Calculated properties

The (110) face of LuAlSi (Cmcm, orthorhombic) (14.7 Å thick) was studied in N12 (remark: doubtful: it includes the strain energy of another functional's geometry), where its surface energy per unit area equals 1.86 J m⁻².

A neutral O vacancy (site 1 of 7) in Gd2CuS2Te2O14 (P-1) (42-atom cell) was studied in PBEsol, where its average outward breathing displacement of the defect's nearest neighbours equals -0.133 Å and its maximum change in position of a host atom equals 0.163 Å.

The (110) face of Zn2PAt (I-42d, tetragonal) (6.3 Å thick) was studied in PBEsol, where its ionization energy equals 5.80 eV.

Within rVV10, a two-dimensional structure of Zr3VSe8 (R-3m, rhombohedral) (1L) is found to have an electron work function of 5.63 eV.

Within r2SCAN+D3(BJ)-ATM, Hg3ZnTe4 (I-42m) (remark: doubtful: it includes the strain energy of another functional's geometry) is found to have an enthalpy of formation of -0.27 eV per atom.

Within PBEsol, Ir7Cd (Immm, orthorhombic) is found to have a DOS within ~0.4 eV of E_F of 0.943 states/eV per atom.

Experimentally, CdSnAs2 (I-42d) has a = 6.093 Å. Within r2SCAN, chalcopyrite CdSnAs2 (I-42d, tetragonal) (remark: doubtful: the k-mesh, or the interpolation on it, may be too coarse) is found to have a unit-cell parameter a of 6.200 Å and a length of lattice vector c of 11.86 Å.

AuCu2In4 (C2/m, monoclinic) was studied in PBEsol (remark: without LO-TO splitting), where its highest Γ-point phonon frequency equals 191 cm-1.

Within HSE06, the (110) face of TiAg2Al (P4/mmm, tetragonal) (8.4 Å thick) is found to have a net magnetic moment μ of 0.39 μB per atom.

Within r2SCAN, erbium replacing niobium in wolframite-type InNbO4 (1 out of 4) (remark: doubtful: it includes the strain energy of another functional's geometry) is found to have an energy of substitution of 3.30 eV.

Within HSE12s, a slab cut parallel to the (110) plane of Zr3Ti2Zn (about 9 Å thick, with hafnium in place of the outermost titanium) is found to have a DOS within ~0.2 eV of E_F of 0.755 states/eV per atom, a spin polarization near the Fermi level of -14.46 % and a largest on-site spin moment of 0.829 μ_B.

Within PBEsol+SOC, As substituting for C (2-fold site) in K3CuC4N4 (R3c) (1 in 8) is found to have a total magnetic moment per cell of 0.999 μ_B, a largest on-site spin moment of 0.287 μ_B and a maximum on-site orbital magnetic moment (absolute value) of 0.221 μ_B.

The (010) face of Ca2AgGaN (P2_1/m, monoclinic) (7.2 Å thick) was studied in BEEF-vdW (remark: doubtful: it includes the strain energy of another functional's geometry), where its surface energy per unit area equals 0.88 J m⁻².

Ca2ZnGa6 (C2/m) was studied in r2SCAN+D3(BJ) (remark: doubtful: it includes the strain energy of another functional's geometry), where its enthalpy of formation equals -0.36 eV per atom.

TaWN2 (Cmc21) was studied in r2SCAN+D3(BJ), where its enthalpy of formation equals -0.82 eV per atom.

In experiments on SrAl4O7 (C2/c), the optical gap is 5.11 eV (powder, doped with 15% Dy3+, combustion synthesis, UV absorption). Rubidium replacing strontium in SrAl4O7 (C2/c, monoclinic) (1 out of 4) was studied in DD-RSH-CAM (remark: doubtful), where its calculated widest gap in the density of states around E_F equals 5.168 eV.

AgSn5 (Fmmm) was studied in HISS, where its DOS within ~0.4 eV of E_F equals 0.360 states/eV per atom.

A neutral vanadium-on-tungsten antisite (next to 4 S and 2 Se) in W3VS7Se (Pm, monoclinic) (24 atoms/cell) was studied in rSCAN, where its DOS within ~0.4 eV of E_F equals 0.396 states/eV per atom.

Within LDA, a slab cut parallel to the (110) plane of Au2Al (with a thickness of about 10 Å) is found to have a calculated band-gap energy of 0.00 eV.

Within r2SCAN, a neutral bismuth-on-antimony antisite in Ag4BiSb (F-43m, cubic) (48 atoms/cell) (remark: doubtful) is found to have a DOS within ~0.4 eV of E_F of 0.392 states/eV per atom.

Within r2SCAN, the (100) surface of LaRuIrP2 (P4/nmm) (8.4 Å film) is found to have a DOS within ~0.2 eV of E_F of 0.542 states/eV per atom.

A neutral silicon-on-iron antisite in CaFeNiSi2 (I-4m2, tetragonal) (45 atoms/cell) was studied in SCAN+rVV10, where its DOS within ~0.4 eV of E_F equals 0.478 states/eV per atom.

Within HISS, the (111) face of Y6In2C (Fm-3m, cubic) (5.6 Å thick) is found to have an electron work function of 3.76 eV.

Within PBEsol, Rh8CoNi (P2/m, monoclinic) is found to have an enthalpy of formation of 0.03 eV per atom.

AgTeF6 (Fm-3m, cubic) was studied in r2SCAN (remark: doubtful), where its average nearest-neighbor distance for fluorine atoms equals 1.988 Å.

Phosphorus replacing sulfur (site 1 of 5) in ordered WVS2.5Se1.5 (P3m1, trigonal) (with 20% phosphorus) was studied in r2SCAN+D3(BJ), where its unit-cell parameter a equals 3.235 Å, its length of lattice vector c equals 24.58 Å, its doped-site bond distance d_avg, averaged over the 3 nearest neighbours equals 2.335 Å and its relative change in volume per atom equals -0.587 %.

The (101) face of CoIn2 (I4/mcm, tetragonal) (6.3 Å thick) was studied in PBEsol+SOC (remark: doubtful: the cells may differ in a second way, such as a distortion that only some of them made, so their differences needn't come from the stated change), where its largest on-site spin moment equals 0.829 μ_B.

Within HSEsol, aluminum replacing zinc in MnZnTi2O6 (R3, rhombohedral) (1 out of 4) is found to have a calculated widest gap in the density of states around E_F of 2.549 eV, a calculated HOMO-LUMO gap of 0.000 eV and a largest on-site spin moment of 4.522 μ_B.

Boron replacing zinc (next to 4 Se) in ordered ZnS0.25Se0.75 (Amm2, orthorhombic) (1 out of 16) was studied in r2SCAN, where its unit-cell parameter a equals 3.916 Å, its b equals 7.965 Å, its length of lattice vector c equals 11.03 Å, its doped-site bond distance d_avg, averaged over the 4 nearest neighbours equals 2.126 Å and its relative change in volume per atom equals -1.883 %.

HfTa4C5 (I4/m) was studied in r2SCAN+SOC, where its volume equals 11.3 A^3/atom.

Si2Ge (P4_32_12, tetragonal) was studied in r2SCAN, where its VRH shear modulus G equals 65.55 GPa, its E_Hill equals 154.3 GPa, its elastic stiffness constant C11 equals 206.9 GPa, its elastic stiffness constant C12 equals 21.47 GPa, its elastic stiffness constant C13 equals 36.97 GPa and its elastic stiffness constant C33 equals 124.8 GPa.

CaNi2Ga2 (I4/mmm, tetragonal) was studied in PBEsol, where its enthalpy of formation equals -0.40 eV per atom.